Calculated properties

Within optB88-vdW, BiNbSe₄ in P-6m2, #187 is found to have a density of states within about 0.2 eV of the Fermi level of 0.925 states/eV per atom.
Mn3GaN in Pm-3m (+1.5% biaxial strain in the (001) plane) was studied in DFT (LDA), where its density of states within about 0.2 eV of the Fermi level equals 0.743 states/eV per atom, its spin polarisation near the Fermi level equals -27.21 % and its largest spin moment on one atom equals 1.024 μB. In experiments on unstrained Mn3GaN (cubic, Pm-3m), the ordered moment is 2.34 μB (for Mn, 4.2 K).